Relaxed structures from a DFT study of Co substituting for Si at the Σ5 (210)[001] symmetric tilt grain boundary in fluorite NiSi2

They can include metastable forms and reference structures, such as a clean host or a free molecule. Learned potentials proposed many of the starting structures, and made any amorphous part.

A periodic cell (CoNi84Si167), relaxed in r2SCAN with the first 42 atoms held:
252
Lattice="10.7722 0 0 5.3861 12.0437 0 0 0 25.7388" pbc="T T T"
Si 12.147 4.046 0.102
Si 4.014 4.057 0.12
Ni 2.696 5.966 0.09
Si 9.455 10.068 0.102
Si 12.093 10.079 0.12
Ni 10.775 11.988 0.09
Si 9.263 4.115 0.163
Si 6.57 10.136 0.163
Si 6.797 3.93 0.279
Si 14.876 9.952 0.279
Ni 10.621 0.058 0.409
Ni 7.928 6.08 0.409
Si 1.195 1.73 1.262
Si 4.316 1.717 1.298
Si 9.155 1.817 1.287
Si 12.395 7.739 1.298
Si 6.462 7.84 1.287
Si 9.274 7.751 1.262
Ni 6.696 1.787 1.36
Ni 4.003 7.809 1.36
Ni 10.716 3.628 1.915
Ni 8.023 9.65 1.915
Ni 5.268 3.761 1.99
Ni 13.347 9.783 1.99
Si 3.988 5.501 23.761
Si 6.817 5.533 23.784
Si 9.336 5.643 23.813
Si 12.13 5.596 23.805
Si 12.068 11.523 23.761
Si 9.437 11.618 23.805
Si 14.896 11.555 23.784
Si 6.643 11.665 23.813
Ni 5.478 3.757 24.126
Ni 10.667 3.772 24.136
Ni 7.974 9.794 24.136
Ni 13.557 9.779 24.126
Si 9.615 1.795 24.716
Si 6.922 7.817 24.716
Si 6.573 1.77 24.83
Si 3.88 7.792 24.83
Si 2.765 2.062 25.245
Si 10.844 8.084 25.245
Si 12.14 5.444 2.308
Si 3.984 5.641 2.29
Si 9.447 11.465 2.304
Si 12.062 11.662 2.291
Si 6.721 5.473 2.424
Si 9.372 5.472 2.359
Si 6.676 11.491 2.364
Si 14.801 11.492 2.428
Ni 2.699 1.207 3.013
Ni 10.779 7.231 3.015
Ni 8.151 1.215 3.221
Ni 5.458 7.238 3.224
Si 6.715 2.992 3.597
Si 12.113 3.008 3.646
Si 9.418 9.028 3.649
Si 14.793 9.013 3.6
Si 4.009 3.026 3.692
Si 9.451 3.015 3.734
Si 6.76 9.037 3.74
Si 12.09 9.048 3.695
Ni 2.659 4.867 4.145
Ni 10.734 10.886 4.142
Ni 8.103 4.84 4.197
Ni 5.408 10.855 4.21
Si 1.383 0.583 4.836
Si 4.022 0.604 4.832
Si 9.464 6.607 4.839
Si 12.106 6.629 4.833
Si 6.728 0.574 4.875
Si 9.461 0.573 4.904
Si 4.038 6.601 4.884
Si 6.77 6.597 4.908
Ni 5.377 2.377 5.482
Ni 10.834 2.379 5.498
Ni 8.141 8.398 5.506
Ni 13.458 8.403 5.491
Si 4.033 4.215 5.986
Si 6.74 4.183 5.993
Si 9.453 4.199 6.007
Si 12.15 4.219 6
Si 6.756 10.212 6.025
Si 9.456 10.24 6.001
Si 12.104 10.236 5.988
Si 14.824 10.2 6.015
Ni 10.798 5.99 6.643
Ni 8.098 12.008 6.639
Ni 5.394 5.96 6.678
Ni 13.463 11.98 6.671
Si 9.44 1.726 7.241
Si 6.732 1.746 7.277
Si 1.379 1.751 7.264
Si 4.062 1.759 7.29
Si 6.756 7.75 7.264
Si 4.05 7.769 7.288
Si 9.457 7.773 7.275
Si 12.146 7.786 7.298
Ni 2.719 3.593 7.763
Ni 8.099 3.567 7.75
Ni 5.417 9.577 7.787
Ni 10.787 9.618 7.774
Si 9.447 5.351 8.424
Si 12.145 5.372 8.434
Si 6.762 11.371 8.436
Si 9.431 11.393 8.442
Si 4.08 5.34 8.506
Si 6.733 5.32 8.488
Si 14.812 11.336 8.472
Si 12.158 11.363 8.505
Ni 10.781 1.093 9.022
Ni 8.097 7.11 9.043
Ni 5.4 1.11 9.08
Ni 13.5 7.136 9.087
Si 9.449 2.91 9.521
Si 1.347 2.951 9.54
Si 6.757 2.935 9.634
Si 4.041 2.966 9.645
Si 6.764 8.916 9.588
Si 9.427 8.976 9.569
Si 12.141 8.989 9.628
Si 4.109 8.941 9.698
Ni 10.791 4.738 10.211
Ni 8.091 10.762 10.243
Ni 5.417 4.712 10.276
Ni 13.51 10.726 10.265
Si 1.255 0.47 10.905
Si 4.095 0.513 10.901
Si 9.397 6.52 10.89
Si 12.173 6.532 10.889
Si 6.715 0.411 10.95
Si 9.522 0.365 10.956
Si 6.843 6.395 10.974
Si 4.046 6.452 10.956
Ni 2.598 2.243 11.243
Ni 8.17 2.217 11.232
Ni 10.726 8.304 11.255
Ni 5.532 8.248 11.355
Si 9.284 4.149 11.795
Si 12.267 4.223 11.944
Si 6.596 10.228 11.89
Si 9.597 10.26 11.954
Si 5.356 3.987 12.423
Si 13.332 9.976 12.369
Ni 8.303 5.884 12.923
Ni 13.435 6.04 12.929
Ni 5.367 0.082 12.976
Si 4.04 1.992 12.997
Si 6.706 2.025 12.97
Si 9.498 1.96 13.041
Si 3.951 7.998 12.993
Si 12.128 7.955 13.022
Si 1.314 2.084 13.143
Si 9.342 8.085 13.131
Ni 0.061 0.085 13.211
Si 6.878 7.737 13.236
Si 9.653 4.22 14.145
Si 14.902 10.397 14.106
Ni 12.124 4.206 14.216
Si 3.726 4.301 14.186
Si 6.878 4.494 14.229
Ni 9.445 10.248 14.219
Si 6.85 10.265 14.195
Si 11.793 10.31 14.181
Ni 8.09 2.448 14.797
Ni 5.312 8.57 14.775
Ni 2.769 2.233 14.87
Ni 10.823 8.224 14.861
Si 12.207 6.391 15.15
Si 4.069 0.377 15.152
Si 6.667 0.617 15.164
Si 9.416 0.591 15.241
Co 6.868 6.545 15.191
Si 4.202 6.618 15.222
Si 1.318 0.532 15.286
Si 9.189 6.56 15.291
Ni 5.243 4.711 15.926
Ni 13.386 10.871 15.879
Ni 10.661 4.85 16.056
Ni 7.984 10.803 16.065
Si 6.685 3.019 16.522
Si 12.093 3.053 16.456
Si 6.705 8.9 16.532
Si 12.115 9 16.539
Si 9.437 9.052 16.485
Si 14.758 9.069 16.522
Si 4.009 2.957 16.581
Si 9.383 3.03 16.599
Ni 5.382 1.134 17.026
Ni 13.496 7.175 17
Ni 10.726 1.182 17.055
Ni 8.12 7.282 17.24
Si 6.695 5.505 17.528
Si 4.02 5.402 17.716
Si 12.1 5.449 17.727
Si 9.406 11.435 17.734
Si 12.115 11.451 17.717
Si 14.749 11.456 17.69
Si 9.392 5.47 17.784
Si 6.685 11.45 17.751
Ni 8.007 3.662 18.348
Ni 5.312 9.666 18.349
Ni 2.645 3.627 18.367
Ni 10.8 9.67 18.37
Si 4.01 7.819 18.846
Si 12.134 7.822 18.85
Si 1.306 1.816 18.86
Si 4.026 1.802 18.855
Si 6.693 1.812 18.85
Si 9.387 1.84 18.866
Si 6.689 7.866 18.91
Si 9.449 7.877 18.931
Ni 2.68 0.047 19.538
Ni 8.061 0.05 19.509
Ni 5.36 6.052 19.487
Ni 10.795 6.071 19.566
Si 4.01 4.256 20.139
Si 6.694 4.282 20.103
Si 9.402 4.293 20.103
Si 6.706 10.296 20.104
Si 9.419 10.289 20.146
Si 14.777 10.297 20.128
Si 12.107 4.262 20.164
Si 12.11 10.288 20.159
Ni 5.361 2.423 20.629
Ni 10.73 2.448 20.629
Ni 13.457 8.446 20.635
Ni 8.049 8.488 20.669
Si 1.34 0.698 21.331
Si 6.722 0.652 21.303
Si 9.393 0.664 21.3
Si 4.034 6.664 21.299
Si 6.702 6.683 21.282
Si 9.424 6.723 21.335
Si 3.998 0.674 21.359
Si 12.099 6.696 21.373
Ni 8.068 4.927 21.893
Ni 5.372 10.945 21.895
Ni 10.758 10.929 21.946
Ni 2.687 4.899 21.953
Si 6.734 3.065 22.408
Si 9.388 3.101 22.409
Si 6.694 9.125 22.423
Si 14.821 9.077 22.422
Si 4.044 3.049 22.505
Si 12.075 3.087 22.502
Si 9.387 9.114 22.518
Si 12.121 9.075 22.504
Ni 2.652 1.31 23.132
Ni 8.063 1.272 23.111
Ni 5.376 7.288 23.108
Ni 10.736 7.333 23.134

A periodic cell (CoNi84Si167), relaxed in r2SCAN with the first 42 atoms held:
252
Lattice="10.7722 0 0 5.3861 12.0437 0 0 0 25.7388" pbc="T T T"
Si 12.147 4.046 0.102
Si 4.014 4.057 0.12
Ni 2.696 5.966 0.09
Si 9.455 10.068 0.102
Si 12.093 10.079 0.12
Ni 10.775 11.988 0.09
Si 9.263 4.115 0.163
Si 6.57 10.136 0.163
Si 6.797 3.93 0.279
Si 14.876 9.952 0.279
Ni 10.621 0.058 0.409
Ni 7.928 6.08 0.409
Si 1.195 1.73 1.262
Si 4.316 1.717 1.298
Si 9.155 1.817 1.287
Si 12.395 7.739 1.298
Si 6.462 7.84 1.287
Si 9.274 7.751 1.262
Ni 6.696 1.787 1.36
Ni 4.003 7.809 1.36
Ni 10.716 3.628 1.915
Ni 8.023 9.65 1.915
Ni 5.268 3.761 1.99
Ni 13.347 9.783 1.99
Si 3.988 5.501 23.761
Si 6.817 5.533 23.784
Si 9.336 5.643 23.813
Si 12.13 5.596 23.805
Si 12.068 11.523 23.761
Si 9.437 11.618 23.805
Si 14.896 11.555 23.784
Si 6.643 11.665 23.813
Ni 5.478 3.757 24.126
Ni 10.667 3.772 24.136
Ni 7.974 9.794 24.136
Ni 13.557 9.779 24.126
Si 9.615 1.795 24.716
Si 6.922 7.817 24.716
Si 6.573 1.77 24.83
Si 3.88 7.792 24.83
Si 2.765 2.062 25.245
Si 10.844 8.084 25.245
Si 12.14 5.445 2.309
Si 3.984 5.641 2.294
Si 9.447 11.466 2.308
Si 12.065 11.664 2.291
Si 6.721 5.472 2.427
Si 9.37 5.471 2.362
Si 6.681 11.497 2.355
Si 14.8 11.496 2.42
Ni 2.703 1.211 3.014
Ni 10.778 7.23 3.013
Ni 8.153 1.219 3.223
Ni 5.461 7.239 3.225
Si 6.715 2.994 3.6
Si 9.42 9.029 3.65
Si 14.797 9.017 3.594
Si 4.011 3.031 3.696
Si 9.456 3.016 3.742
Si 12.114 3.008 3.651
Si 6.762 9.039 3.74
Si 12.088 9.049 3.691
Ni 10.737 10.888 4.146
Ni 8.1 4.836 4.203
Ni 2.654 4.868 4.151
Ni 5.41 10.868 4.19
Si 1.39 0.586 4.837
Si 4.029 0.611 4.832
Si 9.461 6.607 4.835
Si 12.099 6.63 4.833
Si 6.729 0.583 4.878
Si 9.466 0.582 4.905
Si 4.04 6.598 4.881
Si 6.772 6.598 4.91
Ni 5.382 2.386 5.487
Ni 10.842 2.378 5.513
Ni 8.146 8.399 5.509
Ni 13.459 8.402 5.48
Si 4.033 4.218 5.991
Si 6.748 4.185 6.013
Si 9.453 4.199 6.015
Si 12.151 4.225 6.012
Si 6.765 10.227 6
Si 9.461 10.241 6.005
Si 12.112 10.24 5.985
Si 14.82 10.213 5.983
Ni 10.781 5.995 6.638
Ni 8.11 12.014 6.639
Ni 5.396 5.96 6.68
Ni 13.467 11.992 6.671
Si 9.454 1.729 7.262
Si 1.391 1.75 7.283
Si 4.07 1.77 7.296
Si 6.743 1.762 7.282
Si 6.756 7.749 7.265
Si 4.045 7.766 7.268
Si 9.453 7.781 7.29
Si 12.134 7.787 7.282
Ni 5.41 9.596 7.728
Ni 2.726 3.6 7.777
Ni 8.118 3.569 7.769
Ni 10.802 9.627 7.773
Si 9.45 5.366 8.444
Si 12.127 5.367 8.427
Si 6.773 11.367 8.432
Si 9.455 11.407 8.436
Si 4.093 5.348 8.517
Si 6.747 5.336 8.505
Si 14.818 11.346 8.46
Si 12.155 11.381 8.5
Ni 5.416 1.143 9.09
Ni 10.803 1.076 9.05
Ni 8.089 7.127 9.076
Ni 13.468 7.13 9.058
Si 9.476 2.908 9.545
Si 6.739 8.953 9.533
Si 1.358 2.944 9.558
Si 4.052 8.961 9.585
Si 9.444 8.976 9.568
Si 12.122 8.988 9.644
Si 4.055 2.991 9.663
Si 6.795 2.959 9.668
Ni 10.804 4.737 10.224
Ni 8.124 10.77 10.217
Ni 5.455 4.752 10.297
Ni 13.506 10.739 10.254
Si 6.736 0.422 10.939
Si 4.105 0.511 10.891
Si 4.026 6.454 10.927
Si 9.355 6.505 10.948
Si 12.174 6.533 10.887
Si 9.543 0.347 10.966
Si 1.285 0.409 10.971
Si 6.852 6.515 11.174
Ni 5.397 8.306 11.193
Ni 2.608 2.239 11.262
Ni 8.217 2.224 11.275
Ni 10.703 8.273 11.273
Si 9.288 4.196 11.837
Si 6.731 10.027 11.878
Si 9.617 10.25 11.944
Si 12.274 4.232 11.955
Si 5.334 3.963 12.382
Si 13.479 9.933 12.351
Ni 5.397 0.036 12.957
Si 9.624 1.877 13.038
Si 4.084 1.959 12.986
Si 6.714 1.977 12.966
Ni 13.472 6.057 12.953
Si 4.115 7.937 12.991
Si 12.181 7.975 12.988
Si 1.287 2.056 13.142
Co 6.96 8.005 13.078
Si 9.248 8.084 13.133
Ni 8.315 5.87 13.179
Ni 5.629 11.89 13.166
Si 6.908 4.313 14.138
Si 11.854 10.301 14.143
Si 14.945 10.342 14.146
Si 9.68 4.199 14.169
Ni 12.162 4.22 14.22
Si 3.773 4.302 14.168
Si 6.887 10.062 14.23
Ni 9.442 10.228 14.216
Ni 2.813 2.24 14.85
Ni 8.146 2.375 14.774
Ni 10.878 8.263 14.824
Ni 5.279 8.458 14.883
Si 6.834 6.717 15.028
Si 4.082 0.352 15.142
Si 12.178 6.395 15.148
Si 9.479 0.536 15.222
Si 6.689 0.581 15.164
Si 4.005 6.589 15.211
Si 1.356 0.505 15.254
Si 9.444 6.544 15.262
Ni 5.4 4.832 15.861
Ni 13.415 10.857 15.891
Ni 10.72 4.784 16.09
Ni 7.991 10.804 16.078
Si 9.444 9.041 16.442
Si 1.376 3.008 16.463
Si 4.067 3.014 16.549
Si 6.738 3.02 16.495
Si 12.123 9.007 16.543
Si 9.403 2.995 16.599
Si 6.669 9.003 16.617
Si 14.745 9.05 16.572
Ni 5.397 1.168 17.001
Ni 8.06 7.198 17.028
Ni 13.46 7.163 17.041
Ni 10.755 1.164 17.051
Si 4.065 5.421 17.685
Si 6.699 5.447 17.671
Si 9.415 11.459 17.73
Si 12.113 11.452 17.701
Si 14.764 11.454 17.705
Si 9.39 5.443 17.755
Si 12.106 5.428 17.758
Si 6.695 11.449 17.771
Ni 10.777 9.664 18.344
Ni 2.708 3.641 18.352
Ni 8.016 3.637 18.356
Ni 5.314 9.663 18.391
Si 4.048 1.804 18.849
Si 9.405 7.855 18.841
Si 1.34 1.83 18.852
Si 6.696 1.8 18.858
Si 9.401 1.818 18.866
Si 4 7.814 18.874
Si 6.711 7.833 18.863
Si 12.11 7.824 18.862
Ni 8.052 0.033 19.507
Ni 2.692 0.055 19.539
Ni 5.367 6.05 19.505
Ni 10.752 6.076 19.547
Si 6.702 4.266 20.122
Si 9.399 4.283 20.112
Si 12.115 4.273 20.141
Si 6.712 10.31 20.123
Si 9.422 10.289 20.139
Si 14.772 10.29 20.147
Si 4.02 4.254 20.157
Si 12.093 10.274 20.154
Ni 5.37 2.42 20.636
Ni 10.747 2.451 20.615
Ni 13.441 8.44 20.644
Ni 8.051 8.472 20.619
Si 6.724 0.646 21.307
Si 1.347 0.699 21.331
Si 9.398 0.663 21.295
Si 4.032 6.664 21.305
Si 6.705 6.681 21.293
Si 9.419 6.72 21.338
Si 4.004 0.675 21.363
Si 12.075 6.694 21.365
Ni 2.674 4.904 21.947
Ni 8.065 4.921 21.899
Ni 10.754 10.925 21.946
Ni 5.375 10.95 21.906
Si 6.739 3.055 22.421
Si 9.397 3.098 22.406
Si 6.702 9.12 22.408
Si 14.819 9.077 22.425
Si 4.041 3.052 22.505
Si 12.076 3.086 22.503
Si 9.383 9.107 22.502
Si 12.116 9.072 22.511
Ni 2.654 1.31 23.133
Ni 8.07 1.269 23.109
Ni 5.376 7.29 23.109
Ni 10.731 7.331 23.136

A periodic cell (CoNi84Si167), relaxed in r2SCAN with the first 42 atoms held:
252
Lattice="10.7722 0 0 5.3861 12.0437 0 0 0 25.7388" pbc="T T T"
Si 12.147 4.046 0.102
Si 4.014 4.057 0.12
Ni 2.696 5.966 0.09
Si 9.455 10.068 0.102
Si 12.093 10.079 0.12
Ni 10.775 11.988 0.09
Si 9.263 4.115 0.163
Si 6.57 10.136 0.163
Si 6.797 3.93 0.279
Si 14.876 9.952 0.279
Ni 10.621 0.058 0.409
Ni 7.928 6.08 0.409
Si 1.195 1.73 1.262
Si 4.316 1.717 1.298
Si 9.155 1.817 1.287
Si 12.395 7.739 1.298
Si 6.462 7.84 1.287
Si 9.274 7.751 1.262
Ni 6.696 1.787 1.36
Ni 4.003 7.809 1.36
Ni 10.716 3.628 1.915
Ni 8.023 9.65 1.915
Ni 5.268 3.761 1.99
Ni 13.347 9.783 1.99
Si 3.988 5.501 23.761
Si 6.817 5.533 23.784
Si 9.336 5.643 23.813
Si 12.13 5.596 23.805
Si 12.068 11.523 23.761
Si 9.437 11.618 23.805
Si 14.896 11.555 23.784
Si 6.643 11.665 23.813
Ni 5.478 3.757 24.126
Ni 10.667 3.772 24.136
Ni 7.974 9.794 24.136
Ni 13.557 9.779 24.126
Si 9.615 1.795 24.716
Si 6.922 7.817 24.716
Si 6.573 1.77 24.83
Si 3.88 7.792 24.83
Si 2.765 2.062 25.245
Si 10.844 8.084 25.245
Si 12.147 5.441 2.309
Si 3.99 5.643 2.284
Si 9.451 11.467 2.308
Si 12.067 11.665 2.295
Si 6.727 5.468 2.432
Si 9.375 5.472 2.364
Si 6.684 11.497 2.359
Si 14.806 11.492 2.428
Ni 2.706 1.211 3.019
Ni 10.786 7.232 3.004
Ni 8.163 1.213 3.222
Ni 5.465 7.237 3.224
Si 6.729 2.992 3.594
Si 14.801 9.017 3.594
Si 1.346 3.01 3.652
Si 4.027 3.023 3.698
Si 9.463 3.011 3.749
Si 6.769 9.032 3.744
Si 9.425 9.026 3.651
Si 12.094 9.049 3.693
Ni 2.676 4.866 4.144
Ni 10.74 10.888 4.15
Ni 8.115 4.833 4.21
Ni 5.418 10.859 4.197
Si 1.39 0.585 4.838
Si 4.037 0.611 4.838
Si 9.478 6.604 4.83
Si 12.119 6.633 4.815
Si 6.751 0.57 4.881
Si 9.476 0.581 4.915
Si 4.053 6.601 4.886
Si 6.783 6.594 4.906
Ni 5.417 2.377 5.485
Ni 10.844 2.377 5.516
Ni 8.155 8.387 5.516
Ni 13.469 8.408 5.483
Si 4.064 4.213 5.977
Si 6.773 4.18 6.02
Si 9.469 4.196 6.037
Si 12.171 4.215 5.997
Si 6.776 10.218 6.004
Si 9.461 10.239 6.003
Si 12.118 10.24 5.992
Si 14.843 10.203 5.998
Ni 10.82 5.991 6.609
Ni 8.104 12.013 6.639
Ni 5.42 5.963 6.684
Ni 13.494 11.981 6.676
Si 9.457 1.748 7.304
Si 1.382 1.752 7.286
Si 4.091 1.751 7.274
Si 6.779 1.755 7.289
Si 6.79 7.741 7.281
Si 9.48 7.749 7.29
Si 4.077 7.781 7.263
Si 12.156 7.785 7.284
Ni 2.757 3.579 7.744
Ni 8.14 3.574 7.801
Ni 5.448 9.591 7.756
Ni 10.793 9.616 7.772
Si 9.496 5.359 8.445
Si 12.185 5.377 8.385
Si 6.764 11.393 8.433
Si 9.44 11.392 8.433
Si 4.106 5.332 8.499
Si 6.78 5.329 8.494
Si 14.829 11.335 8.479
Si 12.172 11.35 8.488
Ni 5.425 1.098 9.061
Ni 10.775 1.104 9.079
Ni 8.151 7.107 9.089
Ni 13.531 7.142 9.052
Si 1.387 2.959 9.533
Si 6.806 8.939 9.541
Si 4.095 2.963 9.613
Si 4.119 8.943 9.626
Si 12.108 8.947 9.638
Si 9.432 8.984 9.565
Si 6.812 2.92 9.654
Si 9.498 2.993 9.756
Ni 10.901 4.795 10.134
Ni 8.088 10.793 10.242
Ni 5.461 4.711 10.272
Ni 13.5 10.681 10.253
Si 6.696 0.355 10.928
Si 1.287 0.525 10.922
Si 4.111 0.506 10.879
Si 4.074 6.459 10.918
Si 12.215 6.563 10.855
Si 9.528 0.298 10.964
Si 6.893 6.365 10.991
Ni 2.681 2.274 11.234
Si 9.386 6.208 11.191
Ni 8.131 2.093 11.266
Ni 10.644 8.206 11.253
Ni 5.538 8.263 11.257
Si 6.535 10.264 11.834
Si 12.393 4.291 11.873
Si 9.547 10.223 11.946
Co 10.203 3.717 12.212
Si 5.332 3.94 12.367
Si 13.372 9.96 12.361
Ni 2.736 6.113 12.947
Si 4.039 8.02 12.946
Ni 10.734 12.039 12.945
Si 9.428 1.845 13.036
Si 4.075 1.944 12.99
Si 6.657 1.925 12.975
Si 1.179 2.164 13.014
Si 12.127 7.966 12.978
Si 6.846 7.955 13.064
Si 9.381 8.078 13.15
Ni 5.488 12.037 13.218
Ni 8.172 6.069 13.367
Si 3.718 4.307 14.138
Si 6.85 4.312 14.143
Ni 12.098 4.265 14.148
Si 6.953 10.238 14.15
Si 14.924 10.341 14.126
Si 9.459 4.263 14.171
Ni 9.424 10.227 14.217
Si 11.833 10.312 14.163
Ni 2.738 2.267 14.789
Ni 8.013 2.359 14.822
Ni 5.396 8.455 14.798
Ni 10.888 8.285 14.861
Si 4.033 0.384 15.131
Si 12.148 6.384 15.129
Si 1.311 0.566 15.249
Si 6.631 0.554 15.184
Si 9.442 0.58 15.223
Si 3.99 6.615 15.152
Si 6.727 6.599 15.256
Si 9.423 6.593 15.323
Ni 5.326 4.825 15.88
Ni 13.432 10.857 15.881
Ni 10.65 4.799 16.065
Ni 7.973 10.835 16.072
Si 12.096 3.044 16.422
Si 4.005 2.993 16.519
Si 6.663 3.017 16.534
Si 14.778 9.05 16.522
Si 9.416 9.057 16.455
Si 9.354 3.002 16.56
Si 6.679 9.039 16.609
Si 12.127 9.031 16.566
Ni 5.346 1.155 17.009
Ni 10.725 1.192 17.045
Ni 13.461 7.176 16.993
Ni 8.028 7.217 17.078
Si 4.019 5.421 17.695
Si 6.665 5.441 17.695
Si 12.083 5.439 17.721
Si 9.383 11.461 17.742
Si 12.098 11.454 17.694
Si 14.749 11.467 17.702
Si 9.366 5.452 17.768
Si 6.669 11.476 17.761
Ni 2.67 3.642 18.331
Ni 7.994 3.647 18.349
Ni 10.755 9.67 18.349
Ni 5.297 9.669 18.371
Si 1.31 1.841 18.847
Si 12.108 7.829 18.849
Si 4.012 1.811 18.851
Si 6.67 1.803 18.851
Si 9.378 1.829 18.861
Si 3.984 7.82 18.857
Si 6.684 7.853 18.884
Si 9.395 7.863 18.867
Ni 8.033 0.039 19.502
Ni 2.661 0.057 19.541
Ni 5.344 6.058 19.502
Ni 10.754 6.083 19.536
Si 3.998 4.254 20.142
Si 6.685 4.272 20.131
Si 9.39 4.289 20.104
Si 12.099 4.273 20.134
Si 6.693 10.309 20.116
Si 9.405 10.299 20.146
Si 14.759 10.297 20.138
Si 12.08 10.28 20.155
Ni 5.351 2.424 20.631
Ni 10.728 2.455 20.617
Ni 13.433 8.445 20.634
Ni 8.038 8.48 20.63
Si 1.33 0.705 21.336
Si 6.712 0.65 21.307
Si 9.384 0.665 21.29
Si 4.02 6.67 21.307
Si 6.694 6.684 21.292
Si 9.415 6.726 21.334
Si 3.989 0.676 21.361
Si 12.071 6.697 21.361
Ni 2.668 4.903 21.941
Ni 8.061 4.927 21.893
Ni 10.746 10.929 21.948
Ni 5.363 10.951 21.901
Si 6.732 3.057 22.418
Si 9.389 3.102 22.408
Si 6.693 9.126 22.413
Si 14.812 9.077 22.419
Si 4.034 3.054 22.507
Si 12.069 3.087 22.499
Si 9.378 9.109 22.506
Si 12.112 9.076 22.509
Ni 2.649 1.311 23.133
Ni 8.065 1.271 23.109
Ni 5.372 7.291 23.109
Ni 10.729 7.333 23.134
